Calculated properties

Formula	Space group	System	Method	Remark	Resonant phonon-scattering frequency [THz]
3C-SiC	F-43m	Te on C's site, charge +1, 1 unpaired electron	HSE06 (partly with r2SCAN force constants) + T-matrix	not checked against measurements; the defect's scattering is probably a little low; a weak resonance can come from the cell's size; leaves out scattering by the defect's spin or reorientation	4.0
C	Fd-3m	interstitial Zn, charge +2	PBEsol (partly with r2SCAN force constants) + T-matrix	not checked against measurements; from a small supercell, whose images affect the defect strongly	4.3